Task: estimate the r2SCAN on HSE06 geometries result for Pd substituting for Si in β-silicon nitride (charge -2, spin 1, about Cs symmetry, nucleus: N with 2 Si at 1.62 to 1.64 Å and 1 Pd at 2.03 Å, 2.03 Å from the atom with the most spin, mean of 2 alike) (remark: in a test radical the isotropic part was over 25% off the all-electron value).
Answer: isotropic ¹⁴N hfcc 5.59 MHz and axial part b of the ¹⁴N hyperfine interaction (A∥ = a_iso + 2b) 1.73 MHz

Q: What does harmonic transition-state theory on r2SCAN+rVV10//rev-vdW-DF2 give for *CH3CH2I → *C2H5 + *I on Ru(0001) predosed with chlorine to 5.9 atoms nm⁻² (cell cross-section 1.02 nm^2) (remark: the same calculation in rev-vdW-DF2 missed its lab check on clean surfaces' barriers; any barrier to entering the layer is left out)?
A: The log₁₀ of the reaction probability per gas-surface collision at 300 °C, without blocking by the layer is -2.0.

Q: What does HSE06 (partly with r2SCAN force constants) + T-matrix and Boltzmann transport give for Be on Zn's site in ZnInGaO4 (R3m) (ordered model, neutral, 1e20 defects/cm³, 300 K, relaxation-time approximation) (remark: the same calculation in r2SCAN missed its lab check; the real, disordered material conducts heat much less well)?
A: The phonon mean free path ℓ at which the normalised accumulated κ is 50% is 170 nm.

Task: estimate the LDA on PBEsol geometries result for randomly placed B atoms on N sites in ZrN (Fm-3m) (12.0 per 100 lattice sites, or 24% of the N sites).
Answer: N(EF) 0.30 states/(eV atom)

Task: estimate the r2SCAN ΔSCF on r2SCAN+rVV10 geometries result for a C atom (in C5H5Co; bonded to H, 2 C and Co; one of 5 alike) of the adsorbed product of the step O-H* + CoCp2 → O-Co(C5H5)* + CpH on hydroxylated α-Al2O3(0001), with 15.3 bridging OH per nm² (coverage 0.73 per nm²) (remark: not checked against measurements; the program warned about the relaxation's electronic state; the product may have lower forms).
Answer: C 1s binding energy shift relative to C bonded to 4 H in gas-phase CH4 -2.46 eV, C 1s initial-state shift vs. C bound to 4 H in CH4(g) -0.14 eV and final-state contribution to the C 1s core-level shift relative to C bonded to 4 H in gas-phase CH4 -2.32 eV

Q: What does r2SCAN on r2SCAN+rVV10 geometries give for a W atom (bonded to 6 C) of intact adsorbed W(CO)6 on TaN(100) (cubic, clean, distorted) (coverage = 0.65/nm2) (remark: the thin slab distorts; the surface is metastable, as it has a lower form; a lower magnetic state wasn't used)?
A: The atoms-in-molecules (AIM) charge on W in the ground state is 1.47 e, the Bader charge on W in the core-hole state, including the charge of the hole is 1.13 e and the increase in the adsorbate's Bader electron population with the core hole (an overestimate of the charge transfer) is 0.90.

Task: estimate the HSE06 result for a missing Al atom complexed with Ga substituting for Al in aluminum nitride (charge -1, spin 1, about C1 symmetry, nucleus: Al with 4 N at 1.87 to 1.90 Å, 1.87 Å from the atom with the most spin).
Answer: ²⁷Al CQ 3.82 MHz, EFG asymmetry parameter η 0.73, Voronoi spin population of the atom 0.000 electrons, net s-electron spin within the atom's projector augmented-wave sphere -0.003 electrons, integrated p spin density inside the atomic PAW sphere -0.005 electrons and d-orbital spin population in the atom's PAW sphere 0.004 electrons

Q: What does harmonic transition-state theory on optB88-vdW//rev-vdW-DF2 give for the reaction Ir(cod)(Cp)* + O* → Ir(cod)* + cyclo[CH(O)CHCHCHCH]* on Ir(100) (cod: 1,5-cyclooctadiene) (remark: the same calculation in rev-vdW-DF2 missed its lab check on barriers; the path may rise further; the barrier may be too low, as DFT didn't follow the whole path; only an estimate, as no saddle converged)?
A: The log10 k_fwd (s⁻¹ per site, unit coverages) at 200 °C is 11.0, the log10 k_fwd (s⁻¹ per site, unit coverages) at 300 °C is 11.2, the log10 k_fwd (s⁻¹ per site, unit coverages) at 400 °C is 11.3 and the log10 of the reverse rate constant in s⁻¹ at 300 °C, per site at unit coverages is -15.0.

Task: estimate the r²SCAN result for a Zn atom (bonded to 5 O; 2.89 Å from the defect) at interstitial H (charge -1; as H on metal; nearest metals Zn at 1.6 Å, Zn at 1.7 Å, Zn at 2.7 Å, Zn at 2.9 Å and Zn at 3.0 Å) in gallium zinc oxide (amorphous, 1 Ga per 5 Zn) (remark: such values missed their lab check; a learned potential made the glass; usually not the lowest form at this charge; includes a lasting rearrangement of the glass; the sign means little, as η is near 1).
Answer: ⁶⁷Zn quadrupole coupling C_Q (eQV_zz/h) -7.3 MHz and EFG asymmetry parameter η 0.90

Task: estimate the PBEsol result for chemical (antisite) disorder in titanium monosilicide (Pnma) (chemical long-range order 0.90 (1 ordered, 0 random), spin-polarized from a ferromagnetic start) (remark: relaxed without spin).
Answer: approx. Ti share of PDOS(EF) 94 % and approx. Si share of PDOS(EF) 6 %

Q: What does r2SCAN+rVV10//rev-vdW-DF2 give for the elementary reaction SiH2Cl2* → SiH2Cl* + Cl* on Si-terminated WSi2(112) (tetragonal phase) at a preadsorbed Si coverage of 14.5 nm⁻² (cell cross-section 1.24 nm^2) (remark: the same calculation in rev-vdW-DF2 missed its lab check on clean surfaces' barriers; the surface itself rearranges; the layer rearranges into a lower form than its reference; an adsorbed state may be short-lived; the search may have missed a lower arrangement of the layer)?
A: The activation barrier relative to the adsorbed reactant is 0.58 eV.

Task: estimate the HSE06 result for O_i close to the Ge(001)–GeO2 boundary (EF at the VBM of Ge, vs. O2 molecules, 1.2 Å into the Ge from interface 1, bonded to 2 Ge (charge 0) and 2 Ge (charge -2)) (remark: one site in one model; its rebonding leaves an atom further out short of a bond; not converged with the cell's size; its depth differs with its charge; not checked against measurements).
Answer: ΔHf (q = -2) -0.02 eV

Q: What does optB88-vdW on rev-vdW-DF2 geometries give for an ordered monolayer of the thiol C8H18S (R-SH → RS* + H*, R = octyl, H* on a surface anion) on bare tetragonal SrTiO3(001), SrO-ended (3.3 × 10¹⁴ molecules/cm², 1 per cell) (remark: not checked against measurements)?
A: The ΔE_rxn per molecule (vs uncoated surface + gas, negative if favourable) is -2.19 eV.

Task: estimate the HSE06 result for Mg substituting for Hf complexed with C substituting for O in ferroelectric orthorhombic hafnia (charge +1, spin 1/2, on the O site with 3 Hf at a mean 2.10 Å, about C1 symmetry, nucleus: C with 2 O at 1.39 to 1.41 Å, 1 Mg at 2.22 Å and 1 Hf at 2.26 Å, part of the defect and with the most spin) (remark: the electron may be partly the host's own).
Answer: principal ¹³C hyperfine coupling constant of smallest magnitude 10.4 MHz, ¹³C hyperfine principal value A2 (intermediate in magnitude) 13.3 MHz, ¹³C hyperfine tensor eigenvalue with the largest absolute value 200 MHz and core-polarization contribution to the ¹³C isotropic hyperfine coupling constant -70.5 MHz

Task: estimate the r2SCAN+rVV10 result for a bilayer of ZrSSe (Se-Zr-S from the bottom) on ZrS2 with its upper layer shifted 5/6 of the cell's long diagonal from AbC CaB stacking (sites lettered from the bottom, anions in capitals, strained to a common lattice, AbC AbC is at 1/3) (remark: not checked against measurements).
Answer: relative energy with respect to AbC AbC stacking 53.86 meV per unit cell, interlayer distance between facing atomic planes 3.423 Å and change in electrostatic potential from the bottom vacuum to the top vacuum 73.2 mV

Q: What does r2SCAN+rVV10 give for the reaction O-H* + O-SnI3* → (O)2SnI2* + HI (later ligand exchange; following O-H* + SnI4 → O-SnI3* + HI; the grafted Sn is bonded to one O of the surface) on amorphous SiO2 with a surface OH density of 4.1 nm⁻² (slab area 1.45 nm² per cell) (remark: one patch of a glass that a learned potential made)?
A: The zero-point correction to the activation barrier is -0.16 eV and the ZPE correction to the reaction energy, to the separated products is -0.16 eV.